Simulation summary

HSE06 hybrid DFT run on CdZn4Te4S (Imm2), V_S (remark: further charges may be stable) finished: (2+/0) charge transition level above the VBM = 0.58 eV, (2+/0) charge transition level below the CBM = 1.43 eV, (0/2-) charge transition level above the VBM = 1.72 eV, (0/2-) charge transition level below the CBM = 0.29 eV
HSE06 hybrid DFT run on HfO2 (hafnium(IV) oxide) (Pca21), V_Hf–V_O finished: (2-/3-) charge transition level above the VBM = 5.13 eV, (2-/3-) charge transition level below the CBM = 0.95 eV
HSE06 hybrid DFT run on 2H-MoS2 (P63/mmc), Se on S's site next to a vacancy of S (remark: Se_S–v_S(-1) has its parts in two layers) finished: binding energy of the complex for (Se_S-V_S)′ formed from Se_S× + V_S′ (energy cost of separating the pair) = 0.02 eV
r2SCAN+U run on CrAsO4 (chromic arsenate) (Pnma), (010) facet, terminated by a half layer of Cr over O finished: surface energy = 1.4 J m⁻²